We ran PET-MAD-S 1.6 (machine-learned potential) on rhombohedral ordered Al1.5Ga0.5O3 in R-3 (ordering with R-3 symmetry, 50% of pairs unlike) and found that its ΔE relative to the R3 configuration is 2.719 meV/atom. When rhombohedral ordered In0.5Ga1.5O3 in R-3 (ordering with R-3 symmetry, 12% of pairs unlike) is calculated with revPBE+D3(BJ) (remark: doubtful: it includes the strain energy of another functional's geometry), the ΔE relative to the R3 configuration is 3.212 meV/atom.